DFT results

## rock-salt PbTe, +2.4% uniaxial strain along [001], other dimensions held
r²SCAN results
frequency of the lowest Γ-point optical mode (negative values denote imaginary frequencies): -37.42 cm-1